First-principles data

When a neutral nitrogen interstitial defect (N$_\text{i}$) in intermetallic Ba$_3$Ir$_4$In$_4$ in I$\bar{4}$2m (33-atom cell, from the pure elements) is calculated with PBEsol, the E$_f$ is 0.33 eV. When a neutral vacancy on the gallium sublattice (VGa) in titanium gallium carbide Ti$_3$GaC in Cmmm (30-atom cell, from the pure elements) is calculated with r2SCAN+D3(BJ), the E$_f$ is 3.92 eV. We ran HSE06 on neutral ruthenium on the silicon site (RuSi) in ruthenium silicide Ru$_5$Si$_3$ in P6$_3$/mcm (32-atom cell, Si-rich) (remark: doubtful: it includes the strain energy of another functional's geometry) and found that its E$_f$ is 4.84 eV. We ran LDA on a neutral vacancy on the germanium sublattice (VGe) (next to 2 Ge and 2 Sn) in ordered Sn$_{0.4}$Ge$_{0.6}$ in I4$_1$ (30-atom cell, Sn-rich) (remark: doubtful: it includes the strain energy of another functional's geometry) and found that its E$_f$ is 2.16 eV. When neutral chromium on the molybdenum site (CrMo) (site 2 of 2) in molybdenum chromium ruthenium nitride Mo$_2$CrRuN$_4$ in P3m1 (32-atom cell, from the pure elements) is calculated with SevenNet-0 (machine-learned potential), the E$_f$ is -0.65 eV. We ran PBEsol on a neutral vacancy on the bismuth sublattice (VBi) in barium magnesium bismuth hydride BaMgBiH in P3m1 (32-atom cell, from the pure elements) and found that its E$_f$ is 2.66 eV. When a neutral vacancy on the zinc sublattice (VZn) in potassium zinc telluride K$_2$ZnTe$_2$ in C2/c (30-atom cell, from the pure elements) is calculated with PBEsol, the E$_f$ is 2.59 eV. When a neutral vacancy on the palladium sublattice (VPd) (site 1 of 4) in intermetallic Ca$_2$MnPd$_9$ in P4/mmm (24-atom cell, from the pure elements) is calculated with PBEsol, the E$_f$ is 1.52 eV.